DFT results

FeAu2InO6 (C2/c), 197Au Mössbauer spectrum by DFT-r2SCAN -> ΔE$_{Q}$(Au) 1.17 mm/s, zz component of the Au electric-field-gradient tensor in its principal axis system 10.6 ×10²¹ V/m², Au-site field-gradient asymmetry parameter 0.52
V(SO4)2 (C2/m), at 300 K by r2SCAN+U+rVV10 -> percentage contribution of four-phonon processes to the scattering of heat-carrying phonons 22, coherence contribution to lattice thermal conductivity in percent 8
θ-Al2O3 (C2/m), vacancy of O next to a vacancy of O by DFT-HSE06 -> M$_{tot}$ (q = +2) 0 μB, M$_{tot}$ (q = 0) 0 μB, M$_{tot}$ (q = -1) 1 μB
PdMnSr$_{2}$O$_{6}$ (R$\bar{3}$, no. 148) by r2SCAN + spin-orbit coupling -> local orbital moment on Mn for spin quantisation along the c axis -0.005 μB, local orbital moment on Pd for spin quantisation along the c axis 0.002 μB, orbital contribution to the Mn magnetic moment with spins oriented along the a axis -0.003 μB, orbital contribution to the Pd magnetic moment with spins oriented along the a axis 0.003 μB
CoFeSe4 (P21/c) by r2SCAN + spin-orbit coupling -> m$_{orb}$(Co) for M ∥ [1 0 0.81] 0.058 μB, m$_{orb}$(Fe) for M ∥ [1 0 0.81] 0.016 μB, orbital moment μ$_{L}$ of Fe for b-axis magnetisation 0.020 μB
scheelite-type BaMoO4 (I41/a), interstitial Ba by r2SCAN with HSE06 band edges (remark: further charges may be stable) -> transition level ε(+2/+1) measured from the VBM 4.07 eV, transition level ε(+2/+1) measured down from the CBM 1.51 eV, transition level ε(+1/0) measured from the VBM 4.68 eV, transition level ε(+1/0) measured down from the CBM 0.91 eV
Ga$_{3}$ScN$_{4}$ (Cm, no. 8), C$_{N}$, under growth conditions most conducive to the defect, on the 2a site at (0.31, 0, 0.3) by r2SCAN with HSE06 band edges -> charge-state +3 formation energy (E$_{F}$ at the VB maximum) -0.41 eV
GaIn$_{3}$O$_{6}$ (Ia$\bar{3}$, no. 206), T/K = 300 by DFT-r2SCAN -> median free path ℓ of the phonons that carry heat 73 nm, median group velocity of heat-carrying phonons 3.1 km/s, τ$_{median}$ of heat-conducting phonons 20 ps
PtAs$_{2}$(100) (Pa$\bar{3}$) covered by InAs(100) (F$\bar{4}$3m) by r2SCAN+rVV10 with HSE06 band edges -> valence-band edge of InAs above that of PtAs$_{2}$ -0.14 eV
In$_{6}$IrSr$_{2}$ (P$\bar{3}$m1, no. 164) by DFT-r2SCAN -> magnitude of the Ir quadrupole coupling constant 149 MHz, highest zero-field quadrupole resonance frequency of the Ir nuclei 74.3 MHz
Y$_{2}$O$_{2}$CN$_{2}$ (P6$_{3}$/mmc, no. 194), holes by r2SCAN + spin-orbit coupling -> maximum PF/τ at 300 K 19 ×10¹⁰ W/(m K² s), maximum PF/τ at 600 K 40 ×10¹⁰ W/(m K² s), maximum PF/τ at 900 K 53 ×10¹⁰ W/(m K² s)
Pa$_{4}$MgO$_{10}$ (I4/m, no. 87) by DFT-HSE06 -> theoretical band-gap energy 0.26 eV
VWAs4 (Cm) by r2SCAN + spin-orbit coupling -> m$_{orb}$(V) for M ∥ [0.71 0 1] -0.024 μB, m$_{orb}$(W) for M ∥ [0.71 0 1] -0.011 μB
Sn$_{6}$Se$_{5}$S (C2/m, no. 12) by r2SCAN+rVV10 -> zz component of the S electric-field-gradient tensor in its principal axis system 0.37 ×10²¹ V/m², S-site field-gradient asymmetry parameter 0.58, magnitude of the S quadrupole coupling constant 0.622 MHz, highest zero-field quadrupole resonance frequency of the S nuclei 0.328 MHz
Hg$_{4}$Pt (Im$\bar{3}$m, no. 229) by DFT-r2SCAN -> zz component of the Pt electric-field-gradient tensor in its principal axis system 0.00 ×10²¹ V/m², zz component of the Hg electric-field-gradient tensor in its principal axis system -56.9 ×10²¹ V/m², Hg-site field-gradient asymmetry parameter 0.00, magnitude of the Hg quadrupole coupling constant 533 MHz, highest zero-field quadrupole resonance frequency of the Hg nuclei 266 MHz
SnNiRh$_{2}$ (Fm$\bar{3}$m, no. 225), 119Sn Mössbauer spectrum by DFT-r2SCAN -> Sn isomer shift relative to CaSnO$_{3}$ or SnO$_{2}$ 1.32 mm/s, Sn-site field-gradient asymmetry parameter 0.00
Co$_{2}$YLa (Pmc2$_{1}$, no. 26) by r2SCAN + spin-orbit coupling -> MAE density 0.16 MJ/m³, anisotropy energy E$_{ani}$ 0.045 meV per magnetic atom
Al$_{2}$IrCo (P4/mmm, no. 123) by DFT-r2SCAN -> magnitude of the Ir quadrupole coupling constant 45.4 MHz, highest zero-field quadrupole resonance frequency of the Ir nuclei 22.7 MHz
Nb$_{2}$Mg$_{3}$O$_{8}$ (Cmce, no. 64), Nb$_{i}$ by r2SCAN with HSE06 band edges -> full width at half maximum of the emission band at 300 K for electron capture at charge +5 0.49 eV
β-AgVO3 (Cm), C on O's site, site 2a at 0.43 0 0.85 by r2SCAN with HSE06 band edges -> transition level ε(+4/+3) measured from the VBM 0.68 eV, transition level ε(+2/+1) measured from the VBM 1.60 eV, transition level ε(+2/+1) measured down from the CBM 1.25 eV
Ga$_{5}$Bi$_{3}$O$_{12}$ (Ia$\bar{3}$d, no. 230), Bi$_{Ga}$, under growth conditions most conducive to the defect, on the 16a site at (0, 0, 0) by r2SCAN with HSE06 band edges (remark: further charges may be stable) -> charge-state +1 formation energy (E$_{F}$ at the VB maximum) -0.04 eV
V$_{2}$SnSrO$_{8}$ (C2/c, no. 15), Mo$_{V}$, growth conditions giving the lowest defect formation energy by r2SCAN with HSE06 band edges -> charge-state +1 formation energy (E$_{F}$ at the VB maximum) -2.19 eV, charge-state 0 formation energy (E$_{F}$ at the VB maximum) 1.90 eV, charge-state -1 formation energy (E$_{F}$ at the VB maximum) 6.36 eV
LaAg$_{2}$Cs$_{3}$F$_{9}$ (P$\bar{3}$m1, no. 164) by DFT-HSE06 -> magnitude of the largest Ag magnetic moment within atomic spheres 0.34 μB, magnitude of the largest F magnetic moment within atomic spheres 0.18 μB
NiMn$_{3}$Sc$_{2}$ (P6$_{3}$/mmc, no. 194) by DFT-r2SCAN -> paramagnetic Curie–Weiss temperature -5.9 K
amorphous Al67Si17La16 oxide by r2SCAN+U with HSE06's shift (remark: a learned potential made the glass) -> theoretical Tauc optical gap 6.159 eV, index of refraction at 633 nm 1.717
In$_{2}$IrCo$_{2}$Sc$_{5}$ (P4/mbm, no. 127) by DFT-r2SCAN -> zz component of the Ir electric-field-gradient tensor in its principal axis system -12.5 ×10²¹ V/m², Ir-site field-gradient asymmetry parameter 0.03
Cr(110)/Ga-terminated 211 MAX-type Ti$_{2}$GaC(0001) stack by r2SCAN+rVV10 -> Young contact angle θ$_{Y}$ 73 deg
Na3Au(S2O3)2·2H2O (P21/c) by DFT-r2SCAN -> zz component of the Au electric-field-gradient tensor in its principal axis system -55.5 ×10²¹ V/m², Au-site field-gradient asymmetry parameter 0.18, magnitude of the Au quadrupole coupling constant 734 MHz, highest zero-field quadrupole resonance frequency of the Au nuclei 369 MHz
HgLiKBr$_{4}$ (P2$_{1}$/m, no. 11) by r2SCAN+rVV10 -> Li-site field-gradient asymmetry parameter 0.37
Ga$_{2}$Pt$_{2}$YCa (P$\bar{3}$m1, no. 164) by DFT-r2SCAN -> zz component of the Pt electric-field-gradient tensor in its principal axis system 31.0 ×10²¹ V/m², Pt-site field-gradient asymmetry parameter 0.00
Zn$_{4}$B$_{6}$O$_{12}$S (I$\bar{4}$3m, no. 217), T/K = 600 by DFT-r2SCAN -> lattice component of thermal conductivity (κ$_{l}$) 12 W/m-K, κ$_{L}$ at 100 nm grain size 5.8 W/m-K, phonon thermal diffusivity 3.4 mm²/s
Au$_{2}$IrY$_{3}$ (P4/mmm, no. 123), 193Ir Mössbauer spectrum by DFT-r2SCAN -> ΔE$_{Q}$(Ir) -0.13 mm/s, zz component of the Ir electric-field-gradient tensor in its principal axis system -0.85 ×10²¹ V/m², Ir-site field-gradient asymmetry parameter 0.00